{"compound": "sapphire (Al2O3)", "system": "defect pair of a F atom occupying an O lattice site and a Zn atom occupying an Al lattice site, charge +1, spin 1/2, about C1 symmetry, nucleus: O with 4 Al at 1.87 to 2.03 Å, 2.51 Å from the atom with the most spin", "method": "HSE06 hybrid DFT", "principal ¹⁷O hyperfine value (smallest in size) [MHz]": 5.23, "principal ¹⁷O hyperfine value (middle in size) [MHz]": 5.31, "principal ¹⁷O hyperfine value (largest in size) [MHz]": -56.0, "core-polarization part of the isotropic ¹⁷O hyperfine coupling [MHz]": 16.9}